With vdW-DF-cx, we obtain for InSc [No. 123] a density of states within about 0.4 eV of the Fermi energy of 0.875 states/eV per atom.
Calculations on W substituting for Nb (site 3 of 3) in Ti2Nb4N3 [Cm] (1 in 12) with DFT-HSE06 yield a density of states within about 0.4 eV of the Fermi energy of 0.287 states/eV per atom.